We ran DFT-r2SCAN on wurtzite-type GaN with boron substituted on 2.08% of the cation sites (stress-free, one quasi-random Ga47BN48 cell) (remark: the same calculation in r2SCAN+rVV10 missed its lab check) and found that its ε∞,⊥ is 5.37 and its εzz^∞ (z ∥ c) is 5.54.
We ran r2SCAN+rVV10 on the band of the Si-O stretch of OH bonded to Si (mixed with the motion of the slab's own bonds; bend of OH bonded to Si; the higher in wavenumber of 2 such; one mode per cell) at the reacting site after the step O-H* + HfCl4 → O-HfCl3* + HCl on hydroxylated α-cristobalite SiO2(101) (single silanols, 4.9 OH/nm²) (1.6 nm² cell) (remark: the product may have lower forms) and found that its average length of the bonds undergoing the stretching vibration is 1.619 Å, its interatomic force constant along the bond axis, from the Cartesian Hessian is 27.7 eV/Å² and its contrib. of named motion to band is 48 %.
We ran scalar-relativistic LDA on a neutral Nb atom interacting with a neutral Re atom in vacuum (lowest electronic state found, relative to the separate atoms) (remark: not checked against measurements) and found that its pair interaction energy at an interatomic distance of 0.8 Å is 615.5 eV, its pair interaction energy at an interatomic distance of 0.9 Å is 362.1 eV and its pair interaction energy at an interatomic distance of 1 Å is 213.5 eV.
We ran r2SCAN+rVV10 on the etch step (*N)2(*NH)Si(OH) + H2O(g) → (*N)2Si(OH)2···*NH2 (H2O adding across the Si-N back bond (to *NH), with a neighbouring group of the surface as the proton's relay) on β-Si3N4(0001) surface with 6.0 NH2 groups and 6.0 NH groups per nm² (1.50 nm² cell) and found that its E_HOMO − E_vac of the slab before reaction is -4.49 eV, its energy of the lowest unoccupied state of the initial slab, referenced to vacuum is -0.58 eV and its dipole change Δμ per cell along the outward surface normal (TS minus starting surface) is 0.20 e Å.
When the hcp Ru(0001) / one sheet of graphene / hcp Ru(0001) junction (listed from the bottom up, matched at 13:16:13 surface cells, strained by up to 0.5%, each crystal's close-packed rows turned from the last one's by 14° then 14°, taking the sheet's zigzag rows) is calculated with LAK + Landauer transport (remark: the same calculation in r2SCAN missed its lab check on sharp joins of pure metals; an idealized interface; a layer is distorted or partly rebuilt), the area-specific resistance is 2.63 fΩ m², the ⟨R⟩, average electron reflection probability is 81.6 % and the Landauer conductance per unit area is 0.3103 ×10¹⁵ S/m².
When an O atom (bonded to 3 In and 1 Zn; 3.98 Å from the defect) at interstitial H (charge -1; as H on metal; nearest metals In at 1.9 Å, In at 2.0 Å, Ga at 2.7 Å, Ga at 2.8 Å and Zn at 3.0 Å) in a-InGaZnO4 (cooling rate 3 K/ps) is calculated with DFT-r2SCAN (remark: such values missed their lab check; a learned potential made the glass; usually not the lowest form at this charge), the ¹⁷O quadrupolar coupling constant C_Q is -2.64 MHz and the asymmetry parameter η of the electric field gradient tensor is 0.85.
We ran ωB97M-V//PBE0-D3(BJ) on the gas-phase reaction La(OiPr)3 → La(OH)(OiPr)2 + propene (remark: not checked against measurements) and found that its one-step activation enthalpy at 298 K is 270.2 kJ mol⁻¹, its Δ‡G (one step, 298 K, 1 bar) is 271 kJ mol⁻¹, its Δ‡G (one step, 500 K, 1 bar) is 272 kJ mol⁻¹ and its Δ‡G (one step, 700 K, 1 bar) is 272 kJ mol⁻¹.
When an O atom (bonded to 3 Ga; 3.12 Å from the defect) at an O vacancy holding one H (charge +1; as H on metal; the missing O was bonded to 3 Ga; nearest metals Ga at 1.8 Å, Ga at 2.0 Å, Ga at 2.3 Å, Ga at 3.3 Å and Zn at 3.4 Å) in non-crystalline Ga-Zn oxide of metal composition Ga:Zn = 2:1 is calculated with HSE06 on r2SCAN geometries (remark: such values missed their lab check; a learned potential made the glass), the ¹⁷O quadrupolar coupling constant C_Q is 5.91 MHz.
We ran RPBE//rev-vdW-DF2 on Al(N(CH3)2)3 + ScBr3 → Al(N(CH3)2)3Br + ScBr2 (all species adsorbed, Al3Sc(111), Al/Sc termination) and found that its reaction barrier referenced to the separately adsorbed reactants is 1.28 eV.
We ran optB88-vdW//rev-vdW-DF2 on the elementary step BCl2* + * → BCl* + Cl* on Rh(111) (remark: the same calculation in rev-vdW-DF2 missed its lab check) and found that its activation barrier relative to the adsorbed reactant is 0.18 eV.
When an O atom (bonded to 4 Zn; 3.18 Å from the defect) at an O vacancy holding two H (charge +2; as one H on metal and a hydroxyl; the missing O was bonded to 2 In and 2 Zn; nearest metals Zn at 1.9 Å, In at 2.0 Å, In at 2.3 Å, Zn at 3.0 Å and Zn at 3.5 Å) in non-crystalline In-Zn oxide of metal composition In:Zn = 1:2 is calculated with DFT-r2SCAN (remark: such values missed their lab check; a learned potential made the glass; the sign means little, as η is near 1), the ¹⁷O quadrupolar coupling constant C_Q is 1.87 MHz and the asymmetry parameter η of the electric field gradient tensor is 0.94.
When wurtzite ZnO with Li on 16.7% of the cation sites and Al on 16.7% of the cation sites (stress-free, one quasi-random Zn32Li8Al8O48 cell, single domain) is calculated with DFT-r2SCAN (remark: not checked against measurements), the C11 is 182 GPa, the C12 is 96 GPa, the C13 is 84 GPa, the C33 is 179 GPa and the C44 is 42 GPa.
We ran B3LYP-D4/C-PCM on Si(NH2)3-NHSiH3 dissolved in water (before any attack on the bond shown by the dash) and found that its Si–N distance to the leaving group is 1.733 Å.
When the gas-phase reaction SiMe3(OMe) + NH3 → SiMe3(NH2) + MeOH is calculated with transition-state theory on CCSD(T)//PBE0-D3(BJ) (remark: not checked against measurements; the barrier from the reactants' complex may be much higher), the log10 of the pseudo-first-order rate coefficient (s⁻¹) at 200 °C under 100 Pa of the co-reactant is -14.6, the log10 of the pseudo-first-order rate coefficient (s⁻¹) at 300 °C under 100 Pa of the co-reactant is -11.6 and the log10 of the pseudo-first-order rate coefficient (s⁻¹) at 400 °C under 100 Pa of the co-reactant is -9.6.
We ran DFT-r2SCAN on N_i defect in an MIM stack, Ru(0001)/a-Al2O3/Ru(0001) (1.1 Å from the electrode's outer plane at interface 1, 10.5×10¹³ per cm²) (remark: one site in one model) and found that its Bader charge transfer from defect to electrode, in electrons gained by the electrode is -0.83, its length of the shortest bond formed by the N atom, with Ru is 1.9 Å and its Bader charge of the N atom is -0.92 e.
We ran DFT-r2SCAN on Ge-site As impurity at the 30-degree Shockley partial dislocation in germanium [Fd-3m] (Burgers vector 1/6⟨112⟩, line along ⟨110⟩, glide plane (111), core structure: glide set, with its core atoms paired along the line, one defect per 16.1 Å of line) and found that its shortest bond length of As at the dislocation core in the +1 charge state is 2.45 Å, its Löwdin charge on As at the dislocation core in charge state +1 is 0.10 e, its distance from the dislocation core center to the most stable site, q = +1 is 4.3 Å and its percentage excess in Voronoi volume, in the pristine core, at its preferred site in charge state +1 is -4.8 %.